{"formula": "NiF3", "sg": "R-3", "xc": "r2SCAN+rVV10//rev-vdW-DF2", "remark": "not checked against measurements; open d shells are described poorly without a U", "ΔGf(200 °C) from Ni(s) and F2(g, 1 bar), harmonic approximation [eV per atom]": -1.673, "ΔGf(300 °C) from Ni(s) and F2(g, 1 bar), harmonic approximation [eV per atom]": -1.610, "ΔGf(400 °C) from Ni(s) and F2(g, 1 bar), harmonic approximation [eV per atom]": -1.548}
{"formula": "ZnBr2", "sg": "I41/acd", "xc": "rev-vdW-DF2", "remark": "not checked against measurements", "ΔGf(200 °C) from Zn(s) and Br2(g, 1 bar), harmonic approximation [eV per atom]": -0.824, "ΔGf(300 °C) from Zn(s) and Br2(g, 1 bar), harmonic approximation [eV per atom]": -0.773, "ΔGf(400 °C) from Zn(s) and Br2(g, 1 bar), harmonic approximation [eV per atom]": -0.723}
{"formula": "Ti3P", "sg": "No. 86", "xc": "r2SCAN+rVV10//rev-vdW-DF2", "remark": "not checked against measurements", "free energy of formation from the elements (solid Ti + black phosphorus) at 200 °C, harmonic approximation [eV per atom]": -0.933, "free energy of formation from the elements (solid Ti + black phosphorus) at 300 °C, harmonic approximation [eV per atom]": -0.928, "free energy of formation from the elements (solid Ti + black phosphorus) at 400 °C, harmonic approximation [eV per atom]": -0.923}
{"formula": "Ru4Si3", "sg": "No. 62", "xc": "RPBE//rev-vdW-DF2", "remark": "not checked against measurements", "ΔfG at T = 200 °C within the harmonic approximation [eV per atom]": -0.525, "ΔfG at T = 300 °C within the harmonic approximation [eV per atom]": -0.527, "ΔfG at T = 400 °C within the harmonic approximation [eV per atom]": -0.529}
{"formula": "NbBr4", "sg": "C2/m", "xc": "optB88-vdW//rev-vdW-DF2", "remark": "not checked against measurements", "ΔGf(200 °C) from Nb(s) and Br2(g, 1 bar), harmonic approximation [eV per atom]": -0.915, "ΔGf(300 °C) from Nb(s) and Br2(g, 1 bar), harmonic approximation [eV per atom]": -0.851, "ΔGf(400 °C) from Nb(s) and Br2(g, 1 bar), harmonic approximation [eV per atom]": -0.788}
{"formula": "γ′-tetranickel nitride", "xc": "optB88-vdW//rev-vdW-DF2", "remark": "not checked against measurements", "ΔGf(200 °C) from Ni(s) and N2(g, 1 bar), harmonic approximation [eV per atom]": 0.101, "ΔGf(300 °C) from Ni(s) and N2(g, 1 bar), harmonic approximation [eV per atom]": 0.111, "ΔGf(400 °C) from Ni(s) and N2(g, 1 bar), harmonic approximation [eV per atom]": 0.120}
{"formula": "diruthenium phosphide (Ru2P)", "sg": "No. 62", "xc": "RPBE//rev-vdW-DF2", "remark": "not checked against measurements; has imaginary modes", "free energy of formation from the elements (solid Ru + black phosphorus) at 200 °C, harmonic approximation [eV per atom]": -0.406, "free energy of formation from the elements (solid Ru + black phosphorus) at 300 °C, harmonic approximation [eV per atom]": -0.408, "free energy of formation from the elements (solid Ru + black phosphorus) at 400 °C, harmonic approximation [eV per atom]": -0.410}
{"formula": "Hf3P", "sg": "No. 86", "xc": "r2SCAN+rVV10//rev-vdW-DF2", "remark": "not checked against measurements", "free energy of formation from the elements (solid Hf + black phosphorus) at 200 °C, harmonic approximation [eV per atom]": -0.866, "free energy of formation from the elements (solid Hf + black phosphorus) at 300 °C, harmonic approximation [eV per atom]": -0.862, "free energy of formation from the elements (solid Hf + black phosphorus) at 400 °C, harmonic approximation [eV per atom]": -0.859}
{"formula": "Co2Al9", "sg": "No. 14", "xc": "optB88-vdW//rev-vdW-DF2", "remark": "not checked against measurements", "ΔfG at T = 200 °C within the harmonic approximation [eV per atom]": -0.333, "ΔfG at T = 300 °C within the harmonic approximation [eV per atom]": -0.329, "ΔfG at T = 400 °C within the harmonic approximation [eV per atom]": -0.325}
{"formula": "Ni5Al3", "sg": "Cmmm", "xc": "rev-vdW-DF2", "remark": "not checked against measurements", "ΔfG at T = 200 °C within the harmonic approximation [eV per atom]": -0.559, "ΔfG at T = 300 °C within the harmonic approximation [eV per atom]": -0.557, "ΔfG at T = 400 °C within the harmonic approximation [eV per atom]": -0.555}
{"formula": "TiBr2", "sg": "P-3m1", "xc": "RPBE//rev-vdW-DF2", "remark": "not checked against measurements; has imaginary modes; open d shells are described poorly without a U", "ΔGf(200 °C) from Ti(s) and Br2(g, 1 bar), harmonic approximation [eV per atom]": -0.680, "ΔGf(300 °C) from Ti(s) and Br2(g, 1 bar), harmonic approximation [eV per atom]": -0.626, "ΔGf(400 °C) from Ti(s) and Br2(g, 1 bar), harmonic approximation [eV per atom]": -0.572}
{"formula": "VF4", "sg": "P21/c", "xc": "r2SCAN+rVV10//rev-vdW-DF2", "remark": "not checked against measurements; has imaginary modes; open d shells are described poorly without a U", "ΔGf(200 °C) from V(s) and F2(g, 1 bar), harmonic approximation [eV per atom]": -2.816, "ΔGf(300 °C) from V(s) and F2(g, 1 bar), harmonic approximation [eV per atom]": -2.752, "ΔGf(400 °C) from V(s) and F2(g, 1 bar), harmonic approximation [eV per atom]": -2.690}
{"formula": "Cu2O", "sg": "Pn-3m", "xc": "rev-vdW-DF2", "remark": "not checked against measurements", "ΔGf(200 °C) from Cu(s) and O2(g, 1 bar), harmonic approximation [eV per atom]": -0.346, "ΔGf(300 °C) from Cu(s) and O2(g, 1 bar), harmonic approximation [eV per atom]": -0.322, "ΔGf(400 °C) from Cu(s) and O2(g, 1 bar), harmonic approximation [eV per atom]": -0.298}
{"formula": "Co23B6", "sg": "Fm-3m", "xc": "rev-vdW-DF2", "remark": "not checked against measurements; a lower electronic state may exist", "ΔfG at T = 200 °C within the harmonic approximation [eV per atom]": -0.155, "ΔfG at T = 300 °C within the harmonic approximation [eV per atom]": -0.156, "ΔfG at T = 400 °C within the harmonic approximation [eV per atom]": -0.157}
{"formula": "V6C5", "sg": "No. 151", "xc": "RPBE//rev-vdW-DF2", "remark": "not checked against measurements", "ΔfG at T = 200 °C within the harmonic approximation [eV per atom]": -0.536, "ΔfG at T = 300 °C within the harmonic approximation [eV per atom]": -0.530, "ΔfG at T = 400 °C within the harmonic approximation [eV per atom]": -0.524}
{"formula": "vanadium tetraphosphide (VP4)", "sg": "No. 15", "xc": "optB88-vdW//rev-vdW-DF2", "remark": "not checked against measurements", "free energy of formation from the elements (solid V + black phosphorus) at 200 °C, harmonic approximation [eV per atom]": -0.336, "free energy of formation from the elements (solid V + black phosphorus) at 300 °C, harmonic approximation [eV per atom]": -0.330, "free energy of formation from the elements (solid V + black phosphorus) at 400 °C, harmonic approximation [eV per atom]": -0.323}
{"formula": "marcasite ruthenium diphosphide", "xc": "r2SCAN+rVV10//rev-vdW-DF2", "remark": "not checked against measurements", "free energy of formation from the elements (solid Ru + black phosphorus) at 200 °C, harmonic approximation [eV per atom]": -0.673, "free energy of formation from the elements (solid Ru + black phosphorus) at 300 °C, harmonic approximation [eV per atom]": -0.667, "free energy of formation from the elements (solid Ru + black phosphorus) at 400 °C, harmonic approximation [eV per atom]": -0.661}
{"formula": "D023 zirconium trialuminide", "sg": "No. 139", "xc": "optB88-vdW//rev-vdW-DF2", "remark": "not checked against measurements", "ΔfG at T = 200 °C within the harmonic approximation [eV per atom]": -0.465, "ΔfG at T = 300 °C within the harmonic approximation [eV per atom]": -0.459, "ΔfG at T = 400 °C within the harmonic approximation [eV per atom]": -0.452}
{"formula": "alpha-diplatinum silicide", "xc": "RPBE//rev-vdW-DF2", "remark": "not checked against measurements", "ΔfG at T = 200 °C within the harmonic approximation [eV per atom]": -0.706, "ΔfG at T = 300 °C within the harmonic approximation [eV per atom]": -0.706, "ΔfG at T = 400 °C within the harmonic approximation [eV per atom]": -0.705}
{"formula": "Hf2Al", "sg": "No. 140", "xc": "r2SCAN+rVV10//rev-vdW-DF2", "remark": "not checked against measurements", "ΔfG at T = 200 °C within the harmonic approximation [eV per atom]": -0.295, "ΔfG at T = 300 °C within the harmonic approximation [eV per atom]": -0.293, "ΔfG at T = 400 °C within the harmonic approximation [eV per atom]": -0.290}
{"formula": "CuI", "sg": "P63mc", "xc": "optB88-vdW//rev-vdW-DF2", "remark": "not checked against measurements", "ΔGf(200 °C) from Cu(s) and I2(g, 1 bar), harmonic approximation [eV per atom]": -0.213, "ΔGf(300 °C) from Cu(s) and I2(g, 1 bar), harmonic approximation [eV per atom]": -0.182, "ΔGf(400 °C) from Cu(s) and I2(g, 1 bar), harmonic approximation [eV per atom]": -0.152}
{"formula": "ditantalum boride (Ta2B)", "sg": "No. 140", "xc": "r2SCAN+rVV10//rev-vdW-DF2", "remark": "not checked against measurements; has imaginary modes", "ΔfG at T = 200 °C within the harmonic approximation [eV per atom]": -0.592, "ΔfG at T = 300 °C within the harmonic approximation [eV per atom]": -0.589, "ΔfG at T = 400 °C within the harmonic approximation [eV per atom]": -0.587}
{"formula": "rutile NiF2", "sg": "P42/mnm", "xc": "RPBE//rev-vdW-DF2", "remark": "not checked against measurements; open d shells are described poorly without a U", "ΔGf(200 °C) from Ni(s) and F2(g, 1 bar), harmonic approximation [eV per atom]": -1.372, "ΔGf(300 °C) from Ni(s) and F2(g, 1 bar), harmonic approximation [eV per atom]": -1.318, "ΔGf(400 °C) from Ni(s) and F2(g, 1 bar), harmonic approximation [eV per atom]": -1.265}
{"formula": "cubic titanium trifluoride", "xc": "r2SCAN+rVV10//rev-vdW-DF2", "remark": "not checked against measurements; open d shells are described poorly without a U", "ΔGf(200 °C) from Ti(s) and F2(g, 1 bar), harmonic approximation [eV per atom]": -3.364, "ΔGf(300 °C) from Ti(s) and F2(g, 1 bar), harmonic approximation [eV per atom]": -3.304, "ΔGf(400 °C) from Ti(s) and F2(g, 1 bar), harmonic approximation [eV per atom]": -3.245}
{"formula": "C15 ZrZn2", "xc": "RPBE//rev-vdW-DF2", "remark": "not checked against measurements", "ΔfG at T = 200 °C within the harmonic approximation [eV per atom]": -0.260, "ΔfG at T = 300 °C within the harmonic approximation [eV per atom]": -0.255, "ΔfG at T = 400 °C within the harmonic approximation [eV per atom]": -0.249}
{"formula": "MoAl12", "sg": "No. 204", "xc": "rev-vdW-DF2", "remark": "not checked against measurements", "ΔfG at T = 200 °C within the harmonic approximation [eV per atom]": -0.111, "ΔfG at T = 300 °C within the harmonic approximation [eV per atom]": -0.109, "ΔfG at T = 400 °C within the harmonic approximation [eV per atom]": -0.107}
{"formula": "RuC", "sg": "P-6m2", "xc": "optB88-vdW//rev-vdW-DF2", "remark": "not checked against measurements; has imaginary modes", "ΔfG at T = 200 °C within the harmonic approximation [eV per atom]": 0.559, "ΔfG at T = 300 °C within the harmonic approximation [eV per atom]": 0.552, "ΔfG at T = 400 °C within the harmonic approximation [eV per atom]": 0.545}
{"formula": "Sc7Cl12", "sg": "No. 148", "xc": "RPBE//rev-vdW-DF2", "remark": "not checked against measurements; has imaginary modes; its phonons are doubtful; open d shells are described poorly without a U", "ΔGf(200 °C) from Sc(s) and Cl2(g, 1 bar), harmonic approximation [eV per atom]": -1.414, "ΔGf(300 °C) from Sc(s) and Cl2(g, 1 bar), harmonic approximation [eV per atom]": -1.363, "ΔGf(400 °C) from Sc(s) and Cl2(g, 1 bar), harmonic approximation [eV per atom]": -1.312}
{"formula": "IrF4", "sg": "Fdd2", "xc": "r2SCAN+rVV10//rev-vdW-DF2", "remark": "not checked against measurements; open d shells are described poorly without a U", "ΔGf(200 °C) from Ir(s) and F2(g, 1 bar), harmonic approximation [eV per atom]": -1.266, "ΔGf(300 °C) from Ir(s) and F2(g, 1 bar), harmonic approximation [eV per atom]": -1.203, "ΔGf(400 °C) from Ir(s) and F2(g, 1 bar), harmonic approximation [eV per atom]": -1.140}
{"formula": "Nb5N6", "sg": "P63/mcm", "xc": "optB88-vdW//rev-vdW-DF2", "remark": "not checked against measurements", "ΔGf(200 °C) from Nb(s) and N2(g, 1 bar), harmonic approximation [eV per atom]": -1.022, "ΔGf(300 °C) from Nb(s) and N2(g, 1 bar), harmonic approximation [eV per atom]": -0.969, "ΔGf(400 °C) from Nb(s) and N2(g, 1 bar), harmonic approximation [eV per atom]": -0.916}
{"formula": "B1 zirconium nitride", "xc": "rev-vdW-DF2", "remark": "not checked against measurements", "ΔGf(200 °C) from Zr(s) and N2(g, 1 bar), harmonic approximation [eV per atom]": -1.690, "ΔGf(300 °C) from Zr(s) and N2(g, 1 bar), harmonic approximation [eV per atom]": -1.642, "ΔGf(400 °C) from Zr(s) and N2(g, 1 bar), harmonic approximation [eV per atom]": -1.594}
{"formula": "cobalt(II) iodide (CoI2)", "sg": "No. 12", "xc": "rev-vdW-DF2", "remark": "not checked against measurements; open d shells are described poorly without a U", "ΔGf(200 °C) from Co(s) and I2(g, 1 bar), harmonic approximation [eV per atom]": -0.021, "ΔGf(300 °C) from Co(s) and I2(g, 1 bar), harmonic approximation [eV per atom]": 0.030, "ΔGf(400 °C) from Co(s) and I2(g, 1 bar), harmonic approximation [eV per atom]": 0.079}